formula  space group  system  theory  bond length N-Al (at the defect, 64-site cell, one k-point) [Å]
diamond-cubic Ge  Fd-3m  Al on Ge's site next to N on Ge's site, at the measured lattice, charge 0, C3v symmetry  HSE  2.019